DFT results

When ZrRhNiCu intermetallic in Pmmm, no. 47 (uniaxial [001] strain of +1.5%) is calculated with r²SCAN, the frequency of the lowest Γ-point optical mode (negative values denote imaginary frequencies) is 149.4 cm⁻¹. We ran HSE06 on Heusler GaRu2Nb in Fm-3m, no. 225 and found that its atomic volume is 14 Å^3/atom. We ran r2SCAN+D4 on Bi2SeO6 in Ccce, no. 68 and found that its atomic volume is 14 Å^3/atom. We ran AM05 on ZrHgCu2Se2Te2 in Fmm2, no. 42 (remark: doubtful: it includes the strain energy of another functional's geometry) and found that its ΔEf is -0.3 eV atom⁻¹. When Mg3Pt2Cu intermetallic in Cmmm, no. 65 is calculated with LDA, the density of states within about 0.2 eV of the Fermi energy is 0.338 states/eV per atom. When barium magnesium telluride (Ba4MgTe5) in R-3m, no. 166 is calculated with r2SCAN+D3(BJ), the ΔEf is -1.8 eV atom⁻¹. We ran HSE06 on ordered Nb0.5Ta0.5SiC2 in P3m1, no. 156 and found that its atomic volume is 12 Å^3/atom. We ran HSE06 on Th2N2ClF in R3m and found that its calculated energy band gap is 3.1 eV. When rock-salt magnesium selenide in Fm-3m, no. 225 (uniaxial [001] strain of +1.2%) is calculated with LDA, the total (electronic + ionic) dielectric constant is 18. When RbCu3OSe in P3m1 is calculated with MACE-MPA-0 (machine-learned potential) (remark: without LO-TO splitting), the maximum zone-center phonon frequency (no LO-TO splitting) is 510 cm⁻¹. When Ga7P6Sb in R3m is calculated with HISS, the calculated Eg (direct) is 0.915 eV and the reciprocal of the direction-averaged inverse hole effective mass is 0.227 m_e. When BaAgGa3 intermetallic in I4mm, no. 107 is calculated with r²SCAN, the frequency of the lowest Γ-point optical mode (negative values denote imaginary frequencies) is 65.78 cm⁻¹. We ran PBEsol+DMFT on SrRhZn intermetallic in P-6m2, no. 187 and found that its largest local d moment surviving at long times in the paramagnet is 0.015 Bohr magnetons, its instantaneous d-shell moment (maximum over sites) is 0.920 Bohr magnetons and its quasiparticle mass renormalization is 1.061. When Al7InN5P3 in Pm, no. 6 is calculated with MACE-MPA-0 (machine-learned potential), the K0 is 129 GPa. When TiMo2Nb3C3 in R3 is calculated with r²SCAN, the ρ(300 K) is 35 micro-ohm cm. We ran PBEsol on ZrTiAg intermetallic in I4mm, no. 107 (uniaxial [100] strain of -2%) (remark: without LO-TO splitting) and found that its maximum zone-center phonon frequency (no LO-TO splitting) is 245 cm⁻¹.